According to r2SCAN+rVV10, La2SnSb4 (P-4m2) has a mass per unit volume of 6.62 g/cm³, a ΔE vs. competing phases of 65 meV atom⁻¹, an atomization energy per atom of 4.13 eV atom⁻¹ and a D(E_F) of 0.31 per eV per atom.